At the PBEsol+DMFT level, VTe₂ (space group P3̄m1) shows a max. long-lived d moment (PM state) of 1.215 μ_B, a largest equal-time local magnetic moment of any d shell of 2.201 μ_B and a QP mass enhancement of 2.202.